1. iPrOH adsorbed on bare GaN(10-10), molecular adsorption, coverage 1.01 nm⁻²: r2SCAN+rVV10 (remark: at best metastable, as a reacted form is lower in r2SCAN+rVV10) shortest O_ads–Ga_surf bond distance 1.99 Å, shortest hydrogen bond donated by the adsorbate's O-H group, H···N distance 1.53 Å, largest adsorption-induced change in O-H bond length 0.114 Å, largest adsorption-induced change in C-O bond length 0.023 Å